Compound	Space group	Functional	a-axis lattice constant [Å]	b [Å]	c [Å]	Volumetric mass density [g/cm³]	Mean nearest-neighbor separation [Å]	Average distance between Lu and its 10 nearest neighbours [Å]
monoclinic LuHfGe$_{4}$	Pm, no. 6	r²SCAN	3.851	3.777	7.989	9.482	2.684	2.974